| Crystal | Symmetry | Case | Functional | Remark | Result |
|---|---|---|---|---|---|
| Cs2NaFeH6 (11-20) surface | P-3m1 | 9.2 Å film | DFT (PBEsol) | - | separation of the film's two opposite outermost atomic planes 8.084 angstrom; shortest interatomic distance 1.577 angstrom |
| Y2CuTe | Cmcm | (100) surface, 8.1 Å film | WC | doubtful: it includes the strain energy of another functional's geometry | E_surf 1.1 J m-2 |
| BaNi2Al9 | P6/mmm | - | TM | - | density of states within about 0.4 eV of the Fermi energy 0.348 states/eV per atom |
| MgY2 (001) surface | Cmcm | 5.4 Å film | r²SCAN+D3(BJ)-ATM | - | E_surf 1.1 J m-2 |
| CaZn (110) surface | Pm-3m | 5.1 Å film | r²SCAN+rVV10 | - | work function Φ 3.1 eV |
| AlBAs2 (100) surface | P-4m2 | 5.5 Å film | DFT (PBEsol) | - | work function Φ 5.1 eV |
| CaIn5O8 | F-43m | - | HSEsol | doubtful: the k-mesh, or the interpolation on it, may be too coarse | density of states within about 0.4 eV of the Fermi energy 0.093 states/eV per atom |
| MgY2F8 (110) surface | C2/m | 11.0 Å film | mBEEF | - | E_vac − E_CBM 1.7 eV |
| Ag8Zn2Ga | C2/m | - | DFT (LDA) | - | density of states within about 0.4 eV of the Fermi energy 0.269 states/eV per atom |
| CdHfBi | Fmmm | - | DFT (r2SCAN) | - | atomic volume 25 Å3/atom |
| Sc5Se8 | C2/m | neutral Se-on-Sc antisite (site 2 of 3), 26-atom cell, Se-rich | MACE-MPA-0 (machine-learned potential) | - | defect formation enthalpy ΔH_f 0.9 eV |
| ordered MoTe0.25S1.75 | R3m | - | r²SCAN+rVV10 | - | density 5.297 g/cm3; average nearest-neighbour interatomic distance 2.431 angstrom; lattice parameter a 6.426 angstrom; c 19.35 angstrom; average nearest-neighbor distance around S (CN = 3) 2.408 angstrom; average nearest-neighbor distance around Te (CN = 3) 2.700 angstrom |
| potassium manganese trifluoride (KMnF3) | - | (100)-oriented film, about 9 Å thick | DFT (r2SCAN) | not the ground state | E_vac − E_VBM 4.4 eV |
| Pb3S2Se | C2/c | - | DFT (PBEsol) | - | min. optical phonon freq. at Γ (imag. as negative) 38.43 1/cm |
| Cd2HgSSe2 (010) surface | Cmc21 | 7.4 Å film | sX-LDA | - | computed E_g^dir 1.761 eV |
| ilmenite-type cadmium metastannate | - | neutral Cd-on-Sn antisite (Cd_Sn), 40-atom cell | BEEF-vdW | - | net spin magnetic moment per cell 1.999 μB; maximum spin magnetic moment on a single atom 0.220 μB |
| In2GaBSb4 | Pmm2 | neutral Ga vacancy, 32-atom cell | DFT (PBEsol) | - | density of states within about 0.4 eV of the Fermi energy 0.337 states/eV per atom |
| Co4NiSi10 | I4/mmm | Mn atom occupying a Co lattice site (Mn_Co) (site 1 of 2), 12.5% Mn | DFT (LDA) | doubtful | net spin magnetic moment per cell 0.214 μB; maximum spin magnetic moment on a single atom 0.153 μB |
| InGa2P2As | P3m1 | neutral vacancy on the Ga sublattice (V_Ga) (site 3 of 4), 36-atom cell, from the pure elements | PET-OMAD-S (machine-learned potential) | - | defect formation enthalpy ΔH_f 3.3 eV |
| Hf6NiSe2 | P31m | - | DFT (PBEsol) | - | density of states within about 0.4 eV of the Fermi energy 0.605 states/eV per atom |
| TiV5W2 | I4/mmm | Hf atom occupying a Ti lattice site (Hf_Ti), 1 in 4 | hybrid DFT (HSE06) | - | density of states within about 0.4 eV of the Fermi energy 1.049 states/eV per atom |
| YSc5InN7 | Cm | S atom occupying a N lattice site (S_N) (site 3 of 7), 1 in 28 | DFT (PBEsol) | - | substitution energy 0.6 eV |
| Pd6Sn2Te | P-62m | neutral Pd-on-Sn antisite (Pd_Sn), 27-atom cell, from the pure elements | DFT (PBEsol) | doubtful | defect formation enthalpy ΔH_f 1.3 eV |
| CaAgBi | Cmc21 | Cd atom occupying an Ag lattice site (Cd_Ag), 1 in 8 | MS1 | doubtful: it includes the strain energy of another functional's geometry | substitution energy 0.7 eV |
| NiSn | - | (11-20)-oriented film, about 14 Å thick, with Ge for the outermost Sn | DFT (PBEsol) | - | average nearest-neighbour interatomic distance 2.459 angstrom; vertical distance between the top and bottom atoms 11.38 angstrom; distance from a substituted site to the nearest host atom in the film 2.331 angstrom |
| ordered ScSe0.8S0.2 | I4/m | - | DFT (PBEsol) | - | bulk modulus B_0 91 GPa |
| SrPtTeO6 (11-20) surface | P312 | 10.5 Å film | DFT (PBEsol) | - | E_vac − E_VBM 5.9 eV |
| Hg2Zn3S4Se | Cm | - | PET-MAD-S 1.6+D3(BJ) (machine-learned potential) | without LO-TO splitting | highest phonon wavenumber at q = 0 (without LO–TO splitting) 328 1/cm |
| Zn12In | C2/m | neutral vacancy on the Zn sublattice (V_Zn) (site 3 of 3), 26-atom cell | r²SCAN+SOC | - | density of states within about 0.4 eV of the Fermi energy 0.316 states/eV per atom |
| Au3Ag4Sn2 | C2/m | neutral Au vacancy (next to 6 Ag, 3 Au and 3 Sn), 36-atom cell | HISS | - | density of states within about 0.4 eV of the Fermi energy 0.253 states/eV per atom |
| Mg3IrCu (100) surface | Cmcm | 8.9 Å film | optB86b-vdW | doubtful: it includes the strain energy of another functional's geometry | E_surf 1.2 J m-2 |
| YTe2 | - | (100)-oriented film, about 11 Å thick | DFT (PBEsol) | doubtful | density of states within about 0.2 eV of the Fermi energy 0.395 states/eV per atom |